Calculated properties

Crystal, Space group, Functional, Result
orthorhombic CoIr2 intermetallic, "Immm, #71", r2SCAN, size of the spin moment per cobalt atom with spin-orbit interaction included 1.77 μB; total m_s (with SOC) 1.68 μB per formula unit
monoclinic C18H8N5S2, "P21/m, #11", HSE06, maximum absolute site-projected moment within N spheres 0.11 μB
BaCuAmSe3, Cmcm, r2SCAN+rVV10, (ρλ)_max (worst transport axis) 321 ×10⁻¹⁶ Ω m²; current spin polarisation P 100 %
cubic vanadium iron nitride V3Fe2N, "P4132, #213", r2SCAN, Fe atomic magnetic moment μ(Fe) 2.52 μB
tetragonal Co4Ni intermetallic, "I4/m, #87", r2SCAN, mean atoms-in-molecules (AIM) basin volume for Co 10.7 Å³; mean atoms-in-molecules (AIM) basin volume for Ni 10.9 Å³
tetragonal strontium cobalt copper germanide SrCoCuGe2, "I-4m2, #119", r2SCAN, Ge 4p electron count per atom (filled states) 3.4; Ge 4p-band center vs. E_F (occupied states) -2.93 eV
triclinic magnesium chromium fluoride MgCr2F12, "P-1, #2", r2SCAN+U+rVV10, average spin moment per Cr atom including induced moments 1 μB
Ta8N, P42/mnm, r2SCAN, K_0 225 GPa
tetragonal lanthanum magnesium tin carbide La2MgSnC, "P4/mmm, #123", r2SCAN, free-carrier plasma frequency 1.68 eV; square root of the mean-square Fermi velocity 4.17 ×10⁵ m/s; interconnect figure of merit ρλ 77.7 ×10⁻¹⁶ Ω m²; minimum plasma energy ħω_p 1.64 eV; maximum plasma energy ħω_p 1.76 eV; ρ × λ (best axis) 75.2 ×10⁻¹⁶ Ω m²
Mg4AgAu3, R-3m, r2SCAN, free-carrier plasma frequency 7.83 eV; square root of the mean-square Fermi velocity 12.4 ×10⁵ m/s; interconnect figure of merit ρλ 10.3 ×10⁻¹⁶ Ω m²; minimum plasma energy ħω_p 7.47 eV; maximum plasma energy ħω_p 8.01 eV; ρ × λ (best axis) 9.91 ×10⁻¹⁶ Ω m²
rhombohedral plutonium zirconium oxide Pu4ZrO10, "R-3m, #166", r2SCAN, hole effective mass in the ab plane 6.0 m₀
TiCo6Sn6, P6/mmm, r2SCAN, average Bader charge of Ti 1.20 e; average Bader charge of Co -0.21 e; average Bader charge of Sn 0.01 e
monoclinic calcium yttrium selenide Ca2Y3Se6, "C2/m, #12", r2SCAN+rVV10, R at λ = 450 nm 21 %; R at λ = 550 nm 16 %; R at λ = 633 nm 14 %; R at λ = 650 nm 13 %
monoclinic NbV3W intermetallic, "C2/m, #12", r2SCAN, DOS at the Fermi level 1.20 per eV per atom
YbIn2P2, R-3m, r2SCAN, DOS at the Fermi level 0.064 per eV per atom
tetragonal barium nickel gallium germanide Ba2Ni4Ga3Ge, "P-4m2, #115", r2SCAN, average volume per atom 20.0 Å^3/atom